## TiTaCd2 [P4/mmm]
MACE-MPA-0 (machine-learned potential) results
shear modulus (Hill average): 37.84 GPa
Young's modulus (Hill average): 102.9 GPa
elastic constant C11: 203.2 GPa
elastic constant C12: 81.50 GPa
elastic constant C13: 97.89 GPa
elastic constant C33: 147.6 GPa

## tetragonal ordered In0.25Ga0.5Al0.25Sb [I-42m]
r²SCAN results
hole mass (harmonic mean over directions): 0.085 m_e

## orthorhombic ScAuTe3 [Cmc21]
optB88-vdW results
density of states within about 0.2 eV of the Fermi level: 0.519 states/eV per atom

## 2H-Ag, sheared by +4.5% between the [0001] and [11-20] axes
HSE12s results
density of states within about 0.2 eV of the Fermi level: 0.252 states/eV per atom
mean Fermi velocity: 14.67 10⁵ m/s
energy relative to the unstrained cell: 1.602 meV/atom
shear stress: 0.999 GPa